Simulation summary

We ran DFT (LDA) on Y3ScB8 in P6/mmm, No. 191 (remark: doubtful: it includes the strain energy of another functional's geometry) and found that its energy of mixing from ScB2 and YB2 in the P6/mmm structure is 21.07 meV/atom.
We ran vdW-DF-C09 on YScB4 in Pmmm, No. 47 (remark: doubtful: it includes the strain energy of another functional's geometry) and found that its energy of mixing from ScB2 and YB2 in the P6/mmm structure is 29.18 meV/atom.